Calculated properties

## Lu2SiO5 in P21/c, O vacancy, site 4e at 0.4 0.7 0.5
HSE06 hybrid DFT results
remark: further charges may be stable
(2+/0) thermodynamic transition level above the valence band edge: 3.47 eV
(2+/0) thermodynamic transition level below the conduction band edge: 2.88 eV

## α-ZnP2O6 in C2/c, interstitial O
r²SCAN with HSE06 band edges results
remark: further charges may be stable
(2+/+) thermodynamic transition level above the valence band edge: 0.25 eV
(2+/+) thermodynamic transition level below the conduction band edge: 6.83 eV
(+/0) thermodynamic transition level above the valence band edge: 1.94 eV
(+/0) thermodynamic transition level below the conduction band edge: 5.14 eV
(0/2-) thermodynamic transition level above the valence band edge: 3.27 eV
(0/2-) thermodynamic transition level below the conduction band edge: 3.81 eV

## wurtzite AlN in P63mc, O on N's site next to a vacancy of N
HSE06 hybrid DFT results
remark: O_N–v_N(+4) may not be converged
defect magnetic moment μ in the q = +4 state: 0 μ_B

## CaMoO3 in Pnma, neutral Ca vacancy, Ca-rich
r²SCAN+U results
change in net magnetic moment: 2 μ_B